With PBE, we obtain for rhombohedral Al₂AsP (R3m, rhombohedral) a c13 of 37.32 GPa, a c33 of 149.4 GPa, a c44 of 38.27 GPa, a VRH Poisson's ratio of 0.257, an empirically predicted hardness HV of 6.542 GPa and a speed of sound (longitudinal, polycrystalline) of 6.648 km/s. Calculations on rhombohedral HfO₆Pb₂Zr (R3m, rhombohedral) with PBEsol yield a c13 of 88.31 GPa, a c33 of 195.4 GPa and a c44 of 51.23 GPa. With PBE, we obtain for tetragonal Ge₂Nb (I4/mmm, tetragonal) a c13 of 69.16 GPa, a c33 of 301.5 GPa and a c44 of 143.8 GPa. With PBE, we obtain for tetragonal Ga₂P₃Tl (I4̄m2, tetragonal) a c13 of 46.41 GPa, a c33 of 102.6 GPa, a c44 of 50.03 GPa, a VRH Poisson's ratio of 0.247, a speed of sound (longitudinal, polycrystalline) of 4.744 km/s and a transverse wave speed cT in a polycrystalline solid of 2.751 km/s.